CdHgZn2Te4 (Amm2) / PBEsol / bulk modulus B 46 GPa